First-principles data

Within PET-OMat-S (machine-learned potential), Ga4Ni3 [C2/m] is found to have a lowest Γ-point phonon frequency excluding acoustic modes (imaginary reported as negative) of 81.49 cm⁻¹.
Within Stillinger-Weber (force field), Zn4SSeTe2 [P3m1] is found to have a lowest Γ-point phonon frequency excluding acoustic modes (imaginary reported as negative) of 49.29 cm⁻¹.
Sc4InN5 [I4/m] was studied in PET-OMat-S (machine-learned potential), where its lowest Γ-point phonon frequency excluding acoustic modes (imaginary reported as negative) equals 165.3 cm⁻¹.
NbScSi2 [Pmc2_1] was studied in MACE-MPA-0 (machine-learned potential), where its lowest Γ-point phonon frequency excluding acoustic modes (imaginary reported as negative) equals 118.4 cm⁻¹.
CoMnPd2 [Pmmm] was studied in PET-OMat-S (machine-learned potential), where its lowest Γ-point phonon frequency excluding acoustic modes (imaginary reported as negative) equals 98.76 cm⁻¹.
Within PET-MAD-S 1.6 (machine-learned potential), C2Ru [Pmmn] is found to have a lowest Γ-point phonon frequency excluding acoustic modes (imaginary reported as negative) of 110.5 cm⁻¹.
AgGaO2 (silver gallium oxide) [P3m1] was studied in GGA-PBEsol, where its lowest Γ-point phonon frequency excluding acoustic modes (imaginary reported as negative) equals 20.46 cm⁻¹.
Within GGA-PBEsol, ordered AlP0.6As0.4 [Imm2] is found to have a lowest Γ-point phonon frequency excluding acoustic modes (imaginary reported as negative) of 78.61 cm⁻¹.
Cu2Ge2Th [I4/mmm] was studied in PET-MAD-S 1.6 (machine-learned potential), where its lowest Γ-point phonon frequency excluding acoustic modes (imaginary reported as negative) equals -37.71 cm⁻¹.
Within GGA-PBEsol, AgAuPd2Sn2 [P-3m1] is found to have a lowest Γ-point phonon frequency excluding acoustic modes (imaginary reported as negative) of 36.51 cm⁻¹.
Within PET-MAD-S 1.6 (machine-learned potential), Hf2ZrWC4 [C2/m] is found to have a lowest Γ-point phonon frequency excluding acoustic modes (imaginary reported as negative) of 80.67 cm⁻¹.
As2AuBa2Pt [P-6m2] was studied in PET-MAD-S 1.6 (machine-learned potential), where its lowest Γ-point phonon frequency excluding acoustic modes (imaginary reported as negative) equals 48.79 cm⁻¹.
Within GGA-PBEsol, Al2CS [R3m] is found to have a lowest Γ-point phonon frequency excluding acoustic modes (imaginary reported as negative) of 142.7 cm⁻¹.
Within PET-OMat-S (machine-learned potential), CoNiPd [P3m1] is found to have a lowest Γ-point phonon frequency excluding acoustic modes (imaginary reported as negative) of 92.65 cm⁻¹.
BC5Li [Amm2] was studied in PET-MAD-S 1.6 (machine-learned potential), where its lowest Γ-point phonon frequency excluding acoustic modes (imaginary reported as negative) equals 235.7 cm⁻¹.
Within PET-OMat-S (machine-learned potential), Ge2HfSi2Ti [C2] is found to have a lowest Γ-point phonon frequency excluding acoustic modes (imaginary reported as negative) of 114.9 cm⁻¹.
RhCoAl2 [P4/mmm] was studied in GGA-PBE, where its lowest Γ-point phonon frequency excluding acoustic modes (imaginary reported as negative) equals 164.9 cm⁻¹.
ClNTi2 [P-3m1] was studied in MACE-MPA-0 (machine-learned potential) (remark: doubtful: it relaxed to a cell whose proportions differ from the given one's by over 8%), where its lowest Γ-point phonon frequency excluding acoustic modes (imaginary reported as negative) equals 111.0 cm⁻¹.
MoN6Ti5 [C2/m] was studied in PET-OMat-S (machine-learned potential), where its lowest Γ-point phonon frequency excluding acoustic modes (imaginary reported as negative) equals -123.8 cm⁻¹.
Within GGA-PBEsol, In2Ga2AlAs5 [Imm2] is found to have a lowest Γ-point phonon frequency excluding acoustic modes (imaginary reported as negative) of 45.06 cm⁻¹.
Within GGA-PBEsol, Cs2FN [Imm2] is found to have a lowest Γ-point phonon frequency excluding acoustic modes (imaginary reported as negative) of -140.1 cm⁻¹.
Within PET-OMat-S+D3(BJ) (machine-learned potential), Pt3S8Sn [P-3m1] is found to have a lowest Γ-point phonon frequency excluding acoustic modes (imaginary reported as negative) of 98.58 cm⁻¹.
Al4CuRu [R-3m] was studied in PET-OMat-S (machine-learned potential), where its lowest Γ-point phonon frequency excluding acoustic modes (imaginary reported as negative) equals 88.08 cm⁻¹.
NbWMoSi6 [Fmm2] was studied in PET-OMAD-S (machine-learned potential), where its lowest Γ-point phonon frequency excluding acoustic modes (imaginary reported as negative) equals 150.4 cm⁻¹.